compound; space group; functional; result
BeSe2Zn; P-4m2; r2SCAN; "size of the Be NMR quadrupolar coupling CQ 0.121 MHz; highest ν_NQR(Be) 0.060 MHz; electric field gradient Vzz at Se -2.14 ×10²¹ V/m²; asymmetry parameter of the electric field gradient at Se 0.08"
InMg2Ni3; P6_3/mmc; r2SCAN; "Re(ε) at 633 nm -9.7; ε″(633 nm) 15"
yttrium nickel borocarbide; I4/mmm; r2SCAN; "electric field gradient Vzz at B -1.25 ×10²¹ V/m²; asymmetry parameter of the electric field gradient at B 0.00; size of the B NMR quadrupolar coupling CQ 1.23 MHz; highest ν_NQR(B) 0.614 MHz; electric field gradient Vzz at C -1.71 ×10²¹ V/m²; asymmetry parameter of the electric field gradient at C 0.00"
C2Mn17Sc2; C2/m; r2SCAN; "⟨q_Bader⟩(Sc) 1.65 e; ⟨q_Bader⟩(Mn) 0.00 e; ⟨q_Bader⟩(C) -1.66 e"